SrAgGa2Al [I-4m2, tetragonal]; r2SCAN (remark: metallic, and in good metals electrons carry most of the heat); Pugh ratio (K/G) 1.65; longitudinal elastic wave velocity (v_l) 4.50 km/s; transverse wave speed c_T 2.61 km/s; mean sound speed 2.90 km/s; Debye temperature 312 K; glass limit of κ_lat 0.71 W/(m·K)
wurtzite MnO; r2SCAN+U; Pugh ratio (K/G) 4.55; longitudinal elastic wave velocity (v_l) 5.86 km/s; transverse wave speed c_T 2.42 km/s; mean sound speed 2.74 km/s; Debye temperature 344 K; glass limit of κ_lat 1.1 W/(m·K) [measured: MnO (Fm-3m): longitudinal speed of sound = 6.68 km/s (293 K), Debye temperature = 525.7 K (298 K, from elastic constants); MnO (rock salt, Fm-3m): transverse speed of sound = 3.587 km/s (280 K, Hill average of single-crystal constants, pulse ultrasonics)]